compound	symmetry	system	functional	vacuum work function [eV]	measured
La2RhIn8 intermetallic	P4/mmm	(001) slab, LaIn-terminated, with 2 In beneath	DFT (r2SCAN)	3.16	-
(100)-oriented L12 NbIr3 surface	-	terminated by 2 Ir, with NbIr beneath	DFT (r2SCAN)	4.95	-
(210)-oriented RhSbS surface	P213	S-terminated, with S and 2 Rh beneath	DFT (r2SCAN)	4.99	-
ZrNb3Sn2C2 (zirconium niobium tin carbide)	P3m1	(0001) slab, Zr-terminated, with C beneath	DFT (r2SCAN)	4.45	-
Co3Al2Si (cobalt aluminum silicide)	P4/mmm	(001) slab, Al-terminated, with Co beneath	DFT (r2SCAN)	3.56	-
(001)-oriented La6SiP2Se3 surface	C2/m	terminated by half a layer of Si, with La beneath	r2SCAN+rVV10	3.32	-
CaPd4Ag intermetallic	F-43m	(100) slab, terminated by 2 Pd, with Ca beneath	DFT (r2SCAN)	4.34	-
Fe3Al8	C2/c	(001) surface, ending in Al over Fe, Al and Al	DFT (r2SCAN)	4.14	-
Y2Cr2Si2C	C2/m	(100) surface, ending in half a plane of Y over Si	DFT (r2SCAN)	3.49	-
YSc2InO	P4/mmm	(100) surface, ending in ScIn over YScO	DFT (r2SCAN)	3.37	-
LaRh3B2 (lanthanum rhodium boride)	P6/mmm	(10-10) slab, LaRh-terminated, with B beneath	DFT (r2SCAN)	3.85	-
Y2NiAs2 (yttrium nickel arsenide)	P63/mmc	(0001) slab, NiAs-terminated, with Y beneath	DFT (r2SCAN)	5.31	-
DyOs2Si2 (dysprosium osmium silicide)	I4/mmm	(001) slab, Si-terminated, with 2 Os beneath	DFT (r2SCAN)	4.96	-
Ca8Ga2Al intermetallic	C2/m	(100) slab, terminated by half a layer of Ca, with Ca and Al beneath	DFT (r2SCAN)	2.65	-
HfRhCuSn	F-43m	(111) surface, ending in half a plane of Sn over Cu	DFT (r2SCAN)	4.86	-
NiTa3S6	P6322	(0001) surface, ending in Ni over 3 S	DFT (r2SCAN)	3.99	-
Y6GaBi2 intermetallic	P-62m	(0001) slab, Y3Ga-terminated, with Y3Bi2 beneath	r2SCAN+rVV10	3.39	-
TbNi4Au intermetallic	F-43m	(110) slab, terminated by half a layer of Ni, with TbNi2Au beneath	DFT (r2SCAN)	3.79	-
La2Y3Ni2 intermetallic	C2/m	(010) slab, La2Y3Ni2-terminated, with La2Y3Ni2 beneath	DFT (r2SCAN)	3.00	-
(0001)-oriented corundum-type V2O3 surface	R-3c	V-terminated, with 3 O beneath	DFT (r2SCAN)	3.40	V2O3 (R-3c): work function 4.9 eV (average for clean surface)
Sc2BiSb	P63/mmc	(0001) surface, ending in half a plane of Bi over Sc	r2SCAN+rVV10	4.90	-
Ca5Au3	I4/mcm	(110) surface, ending in Au over 2 Ca	DFT (r2SCAN)	3.06	-
SrMgIn3 intermetallic	I-4m2	(101) slab, Mg-terminated, with In beneath	DFT (r2SCAN)	3.98	-
BaMg2Pt2	I4/mmm	(101) surface, ending in Ba over Mg	DFT (r2SCAN)	2.04	-